Computed values

non-crystalline SiO2 carrying 4.1 Si-CH3 terminations per nm² of surface, C atom (bonded to 3 H and Al; one of 3 alike) of intact adsorbed AlMe3, surface coverage 0.69 nm⁻² by r2SCAN ΔSCF on r2SCAN+rVV10 geometries (remark: its lab check passed, but had no case like this; one small patch, and a learned potential made the glass; at best metastable, as a reacted form is lower) → C 1s core-electron binding energy (CEBE) from the adsorbate-free substrate's vacuum level on a scale anchored to one measured line 287.61 eV